Zr-site Ge neighboring O-site N (Ge_Zr–N_O) in monoclinic ZrO2 (space group #14) (charge 0, spin 1/2, on the O site with 3 Zr at a mean 2.09 Å, about C1 symmetry, nucleus: Zr with 6 O at 2.05 to 2.31 Å and 1 N at 2.25 Å, 2.25 Å from the atom with the most spin) was studied in hybrid DFT (HSE06) (remark: this charge is never the stable one; the isotropic part lacks core polarization), where its ⁹¹Zr dipolar hyperfine term T (A∥ = a_iso + 2T) equals 0.74 MHz.